Formula; Case; Method; Remark; ΔE_diss(0 K) [eV]
the gas-phase dissociation MoH2Cl2⁻ → MoH2Cl⁻ + Cl; -; ωB97M-V//ωB97X-D3(BJ); not checked against measurements; 4.46
gas-phase dissociation MoO2MeCl⁻ → Mo(O)MeCl + O⁻; -; ωB97M-V//ωB97X-D3(BJ); "not checked against measurements; unsure, as CCSD(T) disagrees"; 6.97
dissociation of AlBrI2⁻ into AlBrI⁻ and I in the gas phase; -; ωB97M-V//ωB97X-D3(BJ); not checked against measurements; 2.28
gas-phase dissociation SiPh(OMe)⁻ → Si(OMe) + Ph⁻; -; ωB97M-V//ωB97X-D3(BJ); not checked against measurements; 3.07
gas-phase dissociation Hf(NMe2)(OH)3⁺ → Hf(NMe2)(OH)2⁺ + OH; -; ωB97M-V//ωB97X-D3(BJ); not checked against measurements; 4.17
the gas-phase dissociation TeI2⁺ → TeI + I⁺; -; ωB97M-V//ωB97X-D3(BJ); not checked against measurements; 3.46
O⁻ formation from gas-phase WOBr⁻ by neutral loss of WBr; -; ωB97M-V//ωB97X-D3(BJ); "not checked against measurements; a ground state's spin is unsure"; 7.95
the gas-phase dissociation TaF5(PH3)⁺ (in loosely held pieces) → TaF4(PH3)⁺ + F; -; ωB97M-V//ωB97X-D3(BJ); not checked against measurements; 2.96
F⁻ formation from gas-phase C2F5COF⁻ by neutral loss of CF2CF2CFO; parent molecule: pentafluoropropionyl fluoride; ωB97M-V//ωB97X-D3(BJ); not checked against measurements; 2.66
gas-phase dissociation GeMe(OMe)⁻ → Ge(OMe)⁻ + CH3; -; ωB97M-V//ωB97X-D3(BJ); not checked against measurements; 2.51
gas-phase dissociation InBr3(OMe2)⁻ (in loosely held pieces) → InBr2(OMe2)⁻ + Br; -; ωB97M-V//ωB97X-D3(BJ); not checked against measurements; 2.15
I⁻ formation from gas-phase ZnFI⁻ by neutral loss of ZnF; -; ωB97M-V//ωB97X-D3(BJ); not checked against measurements; 1.41
gas-phase dissociation SiMe2(SMe)⁻ → SiMe2 + SMe⁻; -; ωB97M-V//ωB97X-D3(BJ); not checked against measurements; 2.14
the gas-phase dissociation AlHCl2⁺ → AlHCl⁺ + Cl; -; ωB97M-V//ωB97X-D3(BJ); not checked against measurements; 1.30
CaBr⁺ + Br dissociation pathway of isolated CaBr2⁺; -; ωB97M-V//ωB97X-D3(BJ); not checked against measurements; 1.11
the gas-phase dissociation GaF3(OMe2)⁻ (in loosely held pieces) → GaF2(OMe2)⁻ (as loosely held pieces) + F; -; ωB97M-V//ωB97X-D3(BJ); not checked against measurements; 3.95